Formula & Symmetry & Method & Electron effective mass [m_e] \\
\hline
orthorhombic Li$_{2}$YSbS$_{4}$ & Imma & r2SCAN & 0.46 \\
tetragonal Cs$_{2}$CaYbBi$_{2}$ & P-4m2 & r2SCAN+rVV10 & 0.33 \\